Relaxed structures from a DFT study of interstitial W at the perfect 60° dislocation in Si (Fd-3m)

They can include metastable forms and reference structures, such as a clean host or a free molecule. Learned potentials proposed many of the starting structures, and made any amorphous part.

The defect in the dipole's cell (Si576W, charge +1, net moment 0.8 μB), relaxed in r2SCAN:
577
Lattice="18.2425 -18.9558 -1.0481 21.6862 18.9558 0.6063 0 0 15.3992" pbc="T T T"
Si 23.822 -0.402 -0.186
Si 25.958 0.447 -0.194
Si 17.628 -2.76 -0.064
Si 19.82 -16.201 0.009
Si 22.106 -15.403 0.022
Si 20.049 -6.722 0.048
Si 22.261 -5.925 0.047
Si 15.478 -3.597 0.004
Si 22.11 -3.559 -0.038
Si 24.32 -2.739 -0.024
Si 15.478 -15.433 0.063
Si 15.634 -13.082 0.133
Si 22.272 -13.034 0.071
Si 17.84 -12.251 0.087
Si 24.546 -12.271 0.112
Si 17.889 -9.891 0.105
Si 24.592 -9.876 0.109
Si 20.101 -9.086 0.08
Si 13.498 -6.833 0.144
Si 26.835 -6.646 0.116
Si 15.64 -5.949 0.085
Si 29.096 -3.291 0.136
Si 11.301 -3.177 0.141
Si 13.54 -9.151 0.173
Si 26.847 -9.073 0.164
Si 29.08 -5.74 0.199
Si 11.34 -9.882 0.342
Si 31.542 -2.631 0.349
Si 10.893 -0.929 0.33
Si 32.23 -0.323 0.445
Si 9.129 -6.141 0.481
Si 38.795 -0.424 0.512
Si 34.504 0.397 0.515
Si 6.914 -6.784 0.605
Si 9.147 -3.857 0.589
Si 34.945 2.732 0.726
Si 4.995 -2.746 0.757
Si 30.793 3.841 0.891
Si 33.023 6.769 0.877
Si 5.436 -0.41 0.969
Si 7.711 0.31 1.038
Si 1.145 0.412 0.973
Si 30.808 6.126 1
Si 29.044 0.915 1.15
Si 8.4 2.619 1.134
Si 28.597 9.867 1.14
Si 28.638 3.163 1.339
Si 10.842 3.289 1.342
Si 10.839 5.743 1.297
Si 26.437 6.819 1.337
Si 13.085 9.064 1.317
Si 26.397 9.137 1.309
Si 24.303 13.068 1.349
Si 17.675 5.913 1.433
Si 24.293 5.94 1.396
Si 13.091 6.636 1.36
Si 19.887 6.709 1.431
Si 19.835 9.073 1.401
Si 15.342 9.862 1.375
Si 22.046 9.88 1.376
Si 22.096 12.239 1.396
Si 15.39 12.255 1.377
Si 17.665 13.021 1.414
Si 24.462 15.42 1.42
Si 15.622 2.725 1.496
Si 22.308 2.748 1.54
Si 17.829 3.548 1.514
Si 24.457 3.587 1.475
Si 17.838 15.389 1.465
Si 20.122 16.188 1.477
Si 13.976 -0.457 1.673
Si 20.538 -0.412 1.725
Si 16.114 0.389 1.662
Si 22.715 0.406 1.73
Si 27.179 -0.286 1.755
Si 18.755 -15.4 1.945
Si 18.757 -3.567 1.877
Si 25.545 -3.495 1.936
Si 14.378 -2.806 1.923
Si 20.943 -2.76 1.865
Si 16.518 -16.238 1.968
Si 18.927 -13.039 2.002
Si 21.166 -12.238 1.996
Si 21.219 -9.87 2.005
Si 16.795 -9.098 2.035
Si 23.456 -9.079 2.023
Si 16.737 -6.744 2.01
Si 23.416 -6.699 1.985
Si 18.922 -5.928 1.965
Si 25.648 -5.88 2.02
Si 12.365 -3.907 2.046
Si 27.783 -2.597 2
Si 14.574 -12.263 2.066
Si 14.611 -9.926 2.094
Si 27.97 -9.918 2.111
Si 30.227 -6.614 2.138
Si 12.435 -6.189 2.121
Si 32.517 -5.876 2.247
Si 10.236 -9.163 2.304
Si 32.64 -3.49 2.283
Si 34.99 -2.761 2.348
Si 31.167 0.711 2.266
Si 10.23 -6.863 2.367
Si 35.501 -0.43 2.437
Si 8.129 -2.95 2.548
Si 37.77 0.381 2.454
Si 5.866 -5.963 2.553
Si 5.942 -3.637 2.651
Si 33.953 3.614 2.668
Si 10.847 -0.896 2.775
Si 31.749 2.935 2.76
Si 34.054 5.943 2.774
Si 2.191 -0.397 2.898
Si 4.478 0.406 2.937
Si 8.57 -0.668 2.959
Si 4.952 2.743 2.995
Si 29.715 6.827 2.975
Si 29.697 9.13 3.037
Si 7.299 3.465 3.06
Si 7.418 5.857 3.094
Si 27.549 6.049 3.243
Si 9.706 6.6 3.197
Si 11.957 9.906 3.222
Si 25.308 9.936 3.227
Si 12.149 2.625 3.322
Si 14.284 5.879 3.306
Si 16.519 6.692 3.346
Si 23.187 6.733 3.317
Si 16.48 9.072 3.31
Si 23.134 9.087 3.294
Si 18.719 9.859 3.326
Si 18.773 12.227 3.337
Si 25.345 12.262 3.261
Si 21.014 13.029 3.332
Si 25.555 2.802 3.417
Si 14.395 3.495 3.384
Si 21.175 3.558 3.445
Si 27.644 3.724 3.37
Si 21.005 5.918 3.363
Si 21.195 15.39 3.39
Si 23.438 16.22 3.373
Si 12.691 0.307 3.502
Si 18.991 2.749 3.46
Si 17.221 -0.423 3.629
Si 19.384 0.402 3.62
Si 23.924 -0.388 3.676
Si 26.089 0.494 3.683
Si 15.489 -3.602 3.849
Si 22.11 -3.553 3.812
Si 17.637 -2.766 3.792
Si 24.325 -2.735 3.828
Si 19.82 -16.197 3.859
Si 15.463 -15.432 3.9
Si 22.103 -15.395 3.871
Si 22.271 -13.029 3.92
Si 17.839 -12.252 3.935
Si 20.101 -9.085 3.929
Si 20.048 -6.719 3.895
Si 15.641 -5.956 3.939
Si 22.26 -5.92 3.897
Si 11.223 -2.997 3.855
Si 15.628 -13.078 3.972
Si 24.544 -12.266 3.959
Si 17.889 -9.891 3.954
Si 24.591 -9.873 3.956
Si 26.845 -9.072 4.018
Si 13.512 -6.873 4.049
Si 26.829 -6.647 3.973
Si 29.072 -5.744 4.02
Si 29.079 -3.296 3.99
Si 13.543 -9.183 4.052
Si 11.337 -9.906 4.197
Si 31.508 -2.636 4.192
Si 32.06 -0.301 4.208
Si 9.138 -6.096 4.318
Si 34.404 0.409 4.325
Si 6.924 -6.757 4.447
Si 9.139 -3.798 4.414
Si 38.806 -0.43 4.366
Si 5.019 -2.747 4.623
Si 34.921 2.734 4.56
Si 33.013 6.741 4.735
Si 1.134 0.418 4.817
Si 30.798 3.781 4.768
Si 5.537 -0.422 4.859
Si 30.799 6.08 4.863
Si 7.88 0.29 4.976
Si 8.433 2.626 4.994
Si 28.6 9.891 4.984
Si 26.424 6.859 5.132
Si 26.394 9.169 5.129
Si 10.856 3.299 5.2
Si 10.845 5.75 5.151
Si 24.291 5.952 5.237
Si 13.095 6.636 5.212
Si 13.087 9.062 5.166
Si 15.342 9.861 5.228
Si 22.046 9.879 5.228
Si 22.097 12.24 5.249
Si 15.392 12.253 5.225
Si 24.308 13.064 5.211
Si 15.611 2.725 5.342
Si 28.714 2.979 5.324
Si 24.442 3.6 5.322
Si 17.671 5.909 5.285
Si 19.885 6.706 5.284
Si 19.834 9.072 5.253
Si 17.667 13.016 5.264
Si 17.84 15.382 5.312
Si 24.477 15.419 5.283
Si 20.122 16.184 5.323
Si 22.299 2.754 5.383
Si 17.826 3.541 5.365
Si 13.844 -0.502 5.496
Si 16.011 0.377 5.496
Si 22.712 0.41 5.544
Si 20.548 -0.412 5.553
Si 18.763 -3.57 5.732
Si 20.947 -2.758 5.716
Si 27.241 -0.316 5.674
Si 16.505 -16.232 5.811
Si 18.748 -15.403 5.793
Si 21.164 -12.241 5.848
Si 23.415 -6.703 5.834
Si 18.929 -5.929 5.816
Si 12.292 -3.738 5.809
Si 25.545 -3.502 5.781
Si 14.38 -2.81 5.761
Si 18.924 -13.041 5.852
Si 14.591 -12.277 5.922
Si 21.218 -9.871 5.856
Si 16.8 -9.096 5.886
Si 23.458 -9.083 5.874
Si 16.745 -6.741 5.861
Si 30.244 -6.623 5.941
Si 12.387 -6.063 5.937
Si 25.644 -5.876 5.877
Si 27.786 -2.632 5.877
Si 14.628 -9.951 5.954
Si 27.965 -9.914 5.966
Si 10.24 -9.146 6.144
Si 32.529 -5.861 6.096
Si 32.651 -3.472 6.122
Si 10.222 -6.843 6.206
Si 34.996 -2.753 6.188
Si 35.464 -0.416 6.248
Si 31.368 0.649 6.227
Si 37.751 0.386 6.285
Si 5.883 -5.958 6.408
Si 8.189 -2.95 6.422
Si 29.088 0.878 6.404
Si 5.986 -3.629 6.515
Si 33.995 3.621 6.532
Si 31.808 2.932 6.633
Si 34.07 5.947 6.63
Si 2.17 -0.394 6.729
Si 4.439 0.416 6.746
Si 4.951 2.748 6.836
Si 29.707 6.847 6.815
Si 8.77 -0.726 6.916
Si 7.298 3.479 6.9
Si 7.416 5.865 6.938
Si 29.7 9.147 6.878
Si 9.704 6.605 7.048
Si 27.573 3.891 7.133
Si 27.5 6.173 7.059
Si 23.14 9.087 7.146
Si 11.957 9.895 7.076
Si 25.325 9.911 7.087
Si 25.363 12.248 7.116
Si 12.152 2.592 7.179
Si 25.548 2.811 7.247
Si 14.392 3.483 7.237
Si 14.281 5.868 7.158
Si 21.012 5.915 7.214
Si 16.515 6.687 7.197
Si 23.196 6.733 7.17
Si 16.477 9.067 7.161
Si 18.716 9.856 7.177
Si 18.768 12.224 7.188
Si 21.008 13.026 7.182
Si 21.186 15.387 7.238
Si 23.422 16.224 7.214
Si 18.994 2.748 7.311
Si 21.18 3.554 7.299
Si 17.22 -0.418 7.444
Si 12.754 0.279 7.424
Si 23.814 -0.406 7.508
Si 19.397 0.4 7.451
Si 25.939 0.467 7.48
Si 17.629 -2.76 7.636
Si 19.821 -16.202 7.708
Si 22.106 -15.405 7.721
Si 20.046 -6.722 7.748
Si 22.258 -5.92 7.741
Si 15.477 -3.597 7.704
Si 22.113 -3.554 7.663
Si 24.332 -2.746 7.67
Si 15.48 -15.431 7.764
Si 15.635 -13.081 7.833
Si 22.271 -13.036 7.771
Si 17.841 -12.251 7.787
Si 24.545 -12.275 7.812
Si 17.889 -9.891 7.805
Si 24.593 -9.88 7.809
Si 20.101 -9.086 7.78
Si 13.498 -6.834 7.844
Si 26.819 -6.668 7.811
Si 15.641 -5.95 7.784
Si 29.143 -5.77 7.83
Si 29.167 -3.254 7.835
Si 11.3 -3.177 7.841
Si 13.538 -9.152 7.872
Si 26.849 -9.083 7.886
Si 11.338 -9.885 8.042
Si 10.893 -0.929 8.03
Si 31.573 -2.635 8.057
Si 32.236 -0.321 8.15
Si 9.129 -6.142 8.18
Si 38.796 -0.425 8.21
Si 34.507 0.402 8.216
Si 6.913 -6.784 8.305
Si 9.146 -3.857 8.289
Si 34.947 2.735 8.427
Si 4.994 -2.747 8.456
Si 30.787 3.833 8.593
Si 33.02 6.765 8.577
Si 5.436 -0.411 8.668
Si 7.71 0.309 8.737
Si 1.145 0.411 8.672
Si 30.804 6.12 8.701
Si 29.039 0.903 8.847
Si 8.399 2.618 8.832
Si 28.597 9.866 8.84
Si 28.63 3.153 9.04
Si 10.841 3.285 9.04
Si 10.841 5.737 8.993
Si 26.437 6.817 9.037
Si 13.085 9.055 9.019
Si 26.397 9.136 9.008
Si 24.302 13.068 9.049
Si 17.674 5.912 9.133
Si 24.292 5.94 9.096
Si 13.092 6.63 9.06
Si 19.886 6.709 9.131
Si 19.835 9.073 9.101
Si 15.34 9.861 9.076
Si 22.046 9.879 9.076
Si 22.096 12.238 9.096
Si 15.386 12.255 9.08
Si 17.663 13.02 9.115
Si 24.461 15.419 9.119
Si 15.621 2.726 9.195
Si 22.307 2.746 9.241
Si 17.83 3.546 9.215
Si 24.455 3.587 9.175
Si 17.84 15.388 9.16
Si 20.123 16.187 9.174
Si 13.976 -0.456 9.372
Si 20.538 -0.411 9.424
Si 27.132 -0.245 9.44
Si 16.114 0.389 9.361
Si 22.717 0.402 9.429
Si 18.755 -15.402 9.644
Si 18.759 -3.565 9.578
Si 25.538 -3.512 9.619
Si 14.377 -2.806 9.623
Si 20.948 -2.758 9.566
Si 16.519 -16.238 9.668
Si 18.926 -13.041 9.701
Si 21.164 -12.244 9.696
Si 21.213 -9.876 9.705
Si 16.795 -9.098 9.735
Si 23.454 -9.099 9.725
Si 16.737 -6.744 9.71
Si 23.378 -6.719 9.693
Si 18.922 -5.926 9.665
Si 25.595 -5.903 9.711
Si 12.364 -3.907 9.746
Si 27.884 -2.495 9.709
Si 14.573 -12.263 9.765
Si 14.61 -9.926 9.794
Si 27.976 -9.95 9.807
Si 30.248 -6.657 9.832
Si 12.435 -6.189 9.821
W 27.959 -4.972 9.76
Si 10.236 -9.164 10.004
Si 32.517 -5.871 9.952
Si 32.669 -3.495 9.98
Si 35.005 -2.76 10.046
Si 31.158 0.699 9.969
Si 10.23 -6.864 10.066
Si 35.505 -0.428 10.136
Si 8.128 -2.95 10.247
Si 37.772 0.38 10.154
Si 5.865 -5.963 10.252
Si 5.942 -3.637 10.35
Si 33.949 3.611 10.368
Si 10.847 -0.897 10.475
Si 31.744 2.927 10.46
Si 34.052 5.941 10.474
Si 2.19 -0.398 10.598
Si 4.478 0.404 10.636
Si 8.569 -0.669 10.659
Si 4.951 2.74 10.694
Si 29.714 6.826 10.675
Si 29.697 9.129 10.737
Si 7.297 3.46 10.76
Si 7.416 5.85 10.793
Si 27.548 6.047 10.944
Si 9.708 6.581 10.897
Si 11.951 9.882 10.925
Si 25.308 9.935 10.926
Si 12.149 2.623 11.022
Si 14.284 5.875 11.007
Si 16.519 6.691 11.045
Si 23.188 6.73 11.019
Si 16.48 9.071 11.01
Si 23.134 9.084 10.995
Si 18.719 9.859 11.026
Si 18.774 12.227 11.036
Si 25.345 12.262 10.96
Si 21.014 13.029 11.031
Si 25.553 2.803 11.119
Si 14.395 3.493 11.085
Si 21.175 3.556 11.147
Si 27.645 3.722 11.072
Si 21.005 5.916 11.063
Si 21.194 15.39 11.09
Si 23.437 16.22 11.072
Si 12.691 0.306 11.201
Si 18.991 2.748 11.161
Si 17.221 -0.422 11.329
Si 19.385 0.401 11.321
Si 23.921 -0.399 11.379
Si 26.078 0.494 11.399
Si 15.488 -3.601 11.549
Si 22.12 -3.548 11.511
Si 17.637 -2.765 11.492
Si 24.35 -2.75 11.526
Si 19.82 -16.199 11.559
Si 15.463 -15.432 11.599
Si 22.101 -15.399 11.57
Si 22.269 -13.033 11.62
Si 17.839 -12.253 11.634
Si 20.101 -9.086 11.629
Si 20.043 -6.719 11.597
Si 15.64 -5.956 11.639
Si 22.256 -5.916 11.609
Si 29.136 -3.233 11.649
Si 11.222 -2.997 11.554
Si 15.628 -13.078 11.671
Si 24.542 -12.276 11.66
Si 17.887 -9.891 11.654
Si 24.59 -9.886 11.657
Si 26.849 -9.103 11.696
Si 13.512 -6.873 11.748
Si 26.824 -6.698 11.667
Si 13.543 -9.183 11.752
Si 29.106 -5.804 11.768
Si 11.336 -9.906 11.897
Si 31.542 -2.654 11.882
Si 32.064 -0.309 11.905
Si 9.138 -6.096 12.018
Si 34.405 0.409 12.024
Si 6.924 -6.757 12.146
Si 9.138 -3.798 12.113
Si 38.807 -0.43 12.066
Si 5.019 -2.748 12.322
Si 34.921 2.734 12.259
Si 33.013 6.741 12.435
Si 1.134 0.416 12.517
Si 30.799 3.782 12.467
Si 5.536 -0.423 12.559
Si 30.799 6.08 12.563
Si 7.88 0.288 12.676
Si 8.432 2.624 12.694
Si 28.6 9.891 12.684
Si 26.423 6.858 12.832
Si 26.393 9.169 12.829
Si 10.857 3.294 12.901
Si 10.847 5.742 12.853
Si 24.293 5.946 12.941
Si 13.096 6.631 12.914
Si 13.087 9.055 12.866
Si 15.342 9.86 12.925
Si 22.047 9.879 12.928
Si 22.098 12.24 12.948
Si 15.393 12.252 12.924
Si 24.309 13.064 12.91
Si 15.61 2.725 13.043
Si 28.715 2.981 13.026
Si 24.446 3.592 13.031
Si 17.672 5.908 12.985
Si 19.885 6.706 12.984
Si 19.835 9.072 12.953
Si 17.667 13.016 12.964
Si 17.843 15.381 13.015
Si 24.477 15.419 12.983
Si 20.123 16.184 13.024
Si 22.301 2.751 13.084
Si 17.826 3.541 13.066
Si 13.844 -0.502 13.196
Si 16.01 0.377 13.197
Si 22.713 0.406 13.247
Si 20.548 -0.413 13.257
Si 18.763 -3.57 13.429
Si 20.948 -2.759 13.415
Si 27.245 -0.322 13.381
Si 16.504 -16.233 13.51
Si 18.747 -15.403 13.493
Si 21.164 -12.241 13.547
Si 23.42 -6.705 13.536
Si 18.927 -5.929 13.518
Si 12.292 -3.738 13.509
Si 25.555 -3.505 13.487
Si 14.38 -2.81 13.46
Si 27.8 -2.64 13.537
Si 18.923 -13.042 13.551
Si 14.591 -12.276 13.621
Si 21.218 -9.872 13.555
Si 16.8 -9.096 13.586
Si 23.458 -9.086 13.572
Si 16.743 -6.741 13.561
Si 12.387 -6.063 13.636
Si 25.655 -5.882 13.56
Si 14.628 -9.951 13.654
Si 27.968 -9.92 13.656
Si 30.236 -6.611 13.723
Si 10.24 -9.145 13.844
Si 32.529 -5.863 13.791
Si 32.655 -3.476 13.827
Si 10.222 -6.843 13.905
Si 34.997 -2.755 13.891
Si 35.464 -0.417 13.947
Si 31.369 0.649 13.921
Si 37.751 0.385 13.985
Si 5.883 -5.958 14.108
Si 8.19 -2.95 14.121
Si 29.091 0.881 14.103
Si 5.986 -3.628 14.215
Si 33.996 3.621 14.231
Si 31.81 2.933 14.331
Si 34.071 5.948 14.329
Si 2.17 -0.394 14.429
Si 4.439 0.416 14.446
Si 4.951 2.747 14.536
Si 29.707 6.848 14.514
Si 8.771 -0.726 14.616
Si 7.298 3.477 14.601
Si 7.417 5.863 14.64
Si 29.7 9.148 14.577
Si 9.706 6.602 14.746
Si 27.572 3.893 14.834
Si 27.501 6.175 14.759
Si 23.14 9.087 14.846
Si 11.956 9.902 14.766
Si 25.325 9.912 14.786
Si 25.363 12.249 14.816
Si 12.152 2.592 14.881
Si 14.392 3.483 14.939
Si 14.281 5.868 14.86
Si 21.013 5.915 14.913
Si 16.515 6.687 14.896
Si 23.197 6.733 14.87
Si 16.478 9.067 14.859
Si 18.716 9.857 14.876
Si 18.771 12.224 14.887
Si 21.009 13.027 14.881
Si 21.186 15.387 14.939
Si 23.422 16.224 14.915
Si 18.995 2.748 15.011
Si 25.558 2.796 14.956
Si 21.18 3.554 14.999
Si 17.22 -0.418 15.145
Si 12.754 0.279 15.125
Si 19.396 0.4 15.153
